monoclinic CoGeO₃; r²SCAN+U; mean net atomic charge of Co from Bader analysis 1.45 e; mean net atomic charge of Ge from Bader analysis 2.45 e; mean net atomic charge of O from Bader analysis -1.30 e
ScHf₃Al₈ (space group P3m1, no. 156); r2SCAN; mean net atomic charge of Sc from Bader analysis 1.38 e; mean net atomic charge of Hf from Bader analysis 0.88 e; mean net atomic charge of Al from Bader analysis -0.50 e